Computed values

1. Si(110), with one F on each top Si atom, etch step (*Si)SiF3 + F2(g) → *SiF + SiF4(g) (F2 breaking the last Si-Si back bond; once the site has reacted with 2 F2), 1.25 nm² cell: r2SCAN+rVV10 (remark: its k-points omit Γ, so the gap may be too wide) highest occupied level of the slab (before the step, relative to vacuum) -7.05 eV, lowest unoccupied level of the slab (before the step, relative to vacuum) -5.03 eV
2. (101) surface of α-cristobalite SiO2 with 4.9 Q³ silanols per nm², reaction O-Ta(NMe2)4* + H2O2 → O-Ta(NMe2)3(OOH)* + HNMe2 (co-reactant's ligand exchange; following O-H* + Ta(NMe2)5 → O-Ta(NMe2)4* + HNMe2; the grafted Ta is bonded to one O of the surface), lateral cell size 1.63 nm²: r2SCAN+rVV10 highest occupied level of the slab (after the step, with any gaseous product gone, relative to vacuum) -5.28 eV, lowest unoccupied level of the slab (after the step, with any gaseous product gone, relative to vacuum) -1.84 eV, change in the cell's outward dipole (after the step, with any gaseous product gone, from the surface before the step) 0.15 e Å
3. Br-terminated Ge(100)-(2×1) (one Br per dimer atom), etch step (*Ge)2(*GeBr)GeBr + H(g) → (*Ge)(*GeBr)GeHBr + *Ge• (H• breaking the Ge-Ge back bond), 1.28 nm² slab model: r2SCAN+rVV10 (remark: its k-points omit Γ, so the gap may be too wide) highest occupied level of the slab (before the step, relative to vacuum) -6.04 eV, lowest unoccupied level of the slab (before the step, relative to vacuum) -4.78 eV
4. hydroxylated α-Al2O3 (0001) with a bridging OH density of 15.3 nm⁻², reaction O-GaEt2* + H2O → O-GaEt(OH)* + C2H6 (co-reactant's ligand exchange; following O-H* + GaEt3 → O-GaEt2* + C2H6; the grafted Ga is bonded to one O and one OH of the surface), lateral cell size 1.37 nm²: r2SCAN+rVV10 highest occupied level of the slab (before the step, relative to vacuum) -5.13 eV, lowest unoccupied level of the slab (before the step, relative to vacuum) -0.92 eV, change in the cell's outward dipole (at the transition state, from the surface before the step) -0.07 e Å